Calculated properties

Calculations on the reaction O-Zr(NEtMe)3* + OH → O-Zr(NEtMe)2(OH)* + NEtMe (ligand's substitution by a radical; following O-H* + Zr(NEtMe)4 → O-Zr(NEtMe)3* + HNEtMe; the grafted Zr is bonded to one O and one OH of the surface) on α-cristobalite SiO2(101) with 4.9 single silanols per nm² (1.63 nm² cell) with r2SCAN+rVV10 (remark: not checked against measurements) yield an overall reaction energy, from separated reactants to separated products of -1.76 eV. With rev-vdW-DF2, we obtain for the reaction ZrCp2Cl2* + SiH3* → ZrCp2Cl* + SiH3Cl* on Si-terminated ZrSi2(021) (axes c < a < b) (remark: this method puts whole depositions too far uphill) a reaction energy for separately adsorbed reactants and products of 1.20 eV. With r²SCAN, we obtain for interfacial Ru at coincident W(001)/TiN(001) (one impurity atom per 0.80 nm², near-coincidence match of 8:9 surface cells, in-plane rotation 45°, misfit accommodated by straining TiN -0.2% and -0.2%) (remark: not checked against measurements; an idealized interface, with no sites tried inside the TiN) a surface segregation energy, substitutional solute in bulk W to the W fracture surface, negative if bound of -1.96 eV. Calculations on an F atom (bonded to 3 La of the surface; F-surface La 2.51 to 2.62 Å; one of 2 alike) of reacted hexafluorobutadiene (split into 3 × F (on La) and C4F3 (on La and O)) on bare hexagonal La<sub>2</sub>O<sub>3</sub>(0001) surface (adsorbed at an areal density of 0.83/nm²) with HSE06 ΔSCF on r2SCAN+rVV10 geometries (remark: its lab check passed, but had no case like this; other products may be lower; a little less sure, as it converged slowly) yield a binding energy E<sub>b</sub> of the fluorine 1s level with respect to the vacuum level of the surface without adsorbates (calibrated to one measured line) of 688.07 eV. With r2SCAN+rVV10//rev-vdW-DF2, we obtain for Ru(CO)<sub>5</sub>(a) → Ru(CO)<sub>4</sub>(a) + CO(a) on oxygen-precovered ruthenium (0001) at 10.1 O nm⁻² (periodic surface cell of 1.59 square nanometres) (remark: the same calculation in rev-vdW-DF2 missed its lab check on clean surfaces' barriers; an adsorbed state may be short-lived; the top lies below the separated reactants or products) an activation energy from the adsorbed reactant of -0.06 eV. With r²SCAN, we obtain for VSi2 in P6222 (C40 structure, in shear on (0001) along [01-10], other stresses relaxed) (remark: not checked against measurements) a shear strain (engineering) at peak stress of 21 %. Calculations on the reaction O-H* + O-Zr(OH)3* → (O)2Zr(OH)2* + H2O (condensation; following O-H* + ZrCl4 → O-ZrCl3* + HCl and then O-ZrCl3* + H2O → O-ZrCl2(OH)* + HCl and then O-ZrCl2(OH)* + H2O → O-ZrCl(OH)2* + HCl and then O-ZrCl(OH)2* + H2O → O-Zr(OH)3* + HCl; the grafted Zr is bonded to one O and two OH of the surface) on hydroxylated α-Al2O3(0001), with 15.3 bridging OH per nm² (1.37 nm² cell) with transition-state theory on HSE06-D3(BJ)//r2SCAN+rVV10 (remark: not checked against measurements; the products lie above the transition state) yield a log10 of the barrier-crossing rate constant (k in s⁻¹) at 100 °C of 5.6, a log10 of the barrier-crossing rate constant (k in s⁻¹) at 200 °C of 7.3, a log10 of the barrier-crossing rate constant (k in s⁻¹) at 300 °C of 8.3 and a log10 of the barrier-crossing rate constant (k in s⁻¹) at 400 °C of 9.1. With RPBE//rev-vdW-DF2, we obtain for RuH(PF<sub>3</sub>)<sub>4</sub>(ads) → Ru(PF<sub>3</sub>)<sub>4</sub>(ads) + H(ads) on RuAl(110) with mixed Al/Ru termination (remark: this method puts whole depositions too far uphill) a reaction energy for separately adsorbed reactants and products of -0.47 eV. Calculations on an O atom (bonded to 1 In and 3 Zn; 3.44 Å from the defect) at an O vacancy holding two H (charge +2; as one H on metal and a hydroxyl; the missing O was bonded to 1 In and 3 Zn; nearest metals In at 1.9 Å, Zn at 2.2 Å, Zn at 2.2 Å, Zn at 2.3 Å and In at 3.3 Å) in amorphous In-Zn oxide (In:Zn = 1:3) with HSE06 on r2SCAN geometries (remark: such values missed their lab check; a learned potential made the glass) yield a ¹⁷O quadrupole coupling C_Q (eQV_zz/h) of -3.06 MHz. Calculations on the reaction O-H* + AlHMe2 → O-AlMe2* + H2 (first ligand exchange) on hydroxylated m-HfO<sub>2</sub>(-111) with 2.3 terminal and 2.3 bridging OH per nm² (computational cell spanning 1.31 nm^2) with r2SCAN+rVV10 (remark: not checked against measurements) yield an adsorption energy prior to reaction (negative values indicate binding) of -2.78 eV, an energy of the separated products relative to the separated reactants of -3.18 eV, an energy change on going from infinitely separated reactants to surface-bound products, before any desorb of -3.25 eV and a gaseous product desorption energy of 0.07 eV. Calculations on the mean spectrum of 64 random O atoms in amorphous oxide with a metal composition of In:Ga:Zn = 1:3:2 (defect-free, 1 eV broadening, energy axis calibrated against the measured ZnO peak) with LAK with a full core hole on r2SCAN geometries (remark: such values missed their lab check; a learned potential made the glass) yield an O K-edge onset energy (σ = 0.25 Mb) of 532.26 eV, an O K-edge XAS centroid (528–548 eV) of 538.65 eV and an energy of the absorption maximum in the single-peaked O K-edge spectrum of 534.7 eV. With r2SCAN+rVV10 on rev-vdW-DF2 geometries, we obtain for an ordered monolayer of the phosphonic acid C18H39O3P (R-PO(OH)2 → RPO3H* + H*, R = octadecyl, H* on a surface anion) on uncoated rutile-phase GeO<sub>2</sub>(110) (coverage 2.8 molecules nm⁻², 1 per surface cell) (remark: not checked against measurements; sensitive to the slab's thickness) a grafting energy per molecule from the vapour onto the ungrafted surface (favourable when negative) of -4.85 eV. With G0W0@ωB97X-D3(BJ)//ωB97X-D3(BJ), we obtain for gaseous Zr(OMe)3(OSiMe3) (name: trimethoxo(trimethylsiloxo)zirconium) (remark: not checked against measurements) a binding energy of occupied level 13 counted down from the HOMO, degenerate levels counted once of 15.3 eV, a binding energy of occupied level 14 counted down from the HOMO, degenerate levels counted once of 15.9 eV, a binding energy of occupied level 15 counted down from the HOMO, degenerate levels counted once of 21.7 eV, a binding energy of occupied level 16 counted down from the HOMO, degenerate levels counted once of 21.8 eV, a binding energy of occupied level 17 counted down from the HOMO, degenerate levels counted once of 22.7 eV and a binding energy of occupied level 18 counted down from the HOMO, degenerate levels counted once of 28.3 eV. Calculations on Sn on Ga's site in GaAl3P4 in P-43m (an ordered alloy) with DD-RSH-CAM (remark: this charge state isn't settled) yield a closest tin–phosphorus distance, charge state +1 of 2.49 Å, a magnitude of the Sn displacement from its lattice site for defect charge +1 of 0.00 Å, a closest tin–phosphorus distance, charge state 0 of 2.51 Å and a magnitude of the Sn displacement from its lattice site for defect charge 0 of 0.03 Å. With r2SCAN+rVV10//rev-vdW-DF2, we obtain for SiH3N(CH3)2 adsorbed on Co/Si-terminated CoSi(100) precovered with 13.7 Si per nm² (1.17 nm² cell) (remark: the same calculation in rev-vdW-DF2 missed its lab check on clean surfaces; the slab's lower magnetic state isn't used) an E<sub>ads</sub> (negative if bound) of -1.07 eV. Calculations on the aqueous conversion of [La(HO2)2(OH)(H2O)3] (roughly dodecahedral, singlet, ligand bound by 2 O and 2 OH, protonated at coordinated O ×2) to [La(HO2)2(OH)(H2O)4] (dodecahedral, singlet, ligand bound by 2 O and 1 OH, protonated at O and coordinated O) (balanced by liquid water; ligand, in any protonation state: peroxide) with ωB97M-V/SMD//B3LYP-D4 with no outer waters (remark: not checked against measurements) yield a ΔG°(25 °C) of 16.8 kJ/mol.